Simulation summary

monoclinic Ag<sub>2</sub>NbF<sub>8</sub> (C2/m, No. 12) / r²SCAN+rVV10 / Ag 4d partial density of states at the Fermi level per eV per Ag atom 0.41 / Nb 4d partial density of states at the Fermi level per eV per Nb atom 0.005 / F 2p partial density of states at the Fermi level per eV per F atom 0.044